First-principles data

## Cu in Fm$\bar{3}$m, no. 225, substitutional Al-Co pair (both on Cu sites), separated by 2.55 Å, their lattice sites by 2.53 Å, 4 host atoms adjacent to both, 108-site supercell
r2SCAN results
nearest Co–Cu separation: 2.52 Å
off-center displacement of Co: 0.02 Å